Within hybrid DFT (HSE06), Fe on Ga's site next to P on N's site in wurtzite GaN in P63mc (charge 0, spin 5/2, about C3v symmetry, nucleus: Ga with 3 N at 1.93 to 1.94 Å and 1 P at 2.22 Å, 3.69 Å from the atom with the most spin, mean of 3 alike) (remark: the isotropic part lacks core polarization) is found to have a principal ⁶⁹Ga hyperfine value (smallest in size) of 3.12 MHz, a principal ⁶⁹Ga hyperfine value (middle in size) of 3.76 MHz and a principal ⁶⁹Ga hyperfine value (largest in size) of 7.41 MHz.

The complex formed by Si replacing As and an As vacancy defect in GaAs (gallium monoarsenide) (charge -1, spin 1/2, about C1 symmetry, nucleus: Ga with 3 As at 2.51 to 2.65 Å and 1 Ga at 2.90 Å, 3.57 Å from the atom with the most spin) was studied in hybrid DFT (HSE06) (remark: this charge is never the stable one; the isotropic part lacks core polarization), where its principal ⁶⁹Ga hyperfine value (smallest in size) equals 239 MHz, its principal ⁶⁹Ga hyperfine value (middle in size) equals 247 MHz and its principal ⁶⁹Ga hyperfine value (largest in size) equals 269 MHz.

The complex formed by Sn replacing Ga and a Ga vacancy defect in monoclinic gallium sesquioxide (charge -1, spin 1/2, on the Ga site with 4 O at a mean 1.84 Å and the Ga site with 4 O at a mean 1.84 Å, about Cs symmetry, nucleus: Ga with 6 O at 1.93 to 2.11 Å, 1.99 Å from the atom with the most spin, mean of 2 alike) was studied in hybrid DFT (HSE06) (remark: this charge is never the stable one; the isotropic part lacks core polarization), where its principal ⁶⁹Ga hyperfine value (smallest in size) equals -82.8 MHz, its principal ⁶⁹Ga hyperfine value (middle in size) equals -83.2 MHz and its principal ⁶⁹Ga hyperfine value (largest in size) equals -85.2 MHz.